Calculated properties

Compound  Space group  Theory  Result
CuSnO2  Pm  DFT-LDA  calculated band gap 0.00 eV
Cd2AlNbS6  R3  GGA-PBE  lowest ω_opt(Γ) (< 0 if imaginary) 41.71 cm-1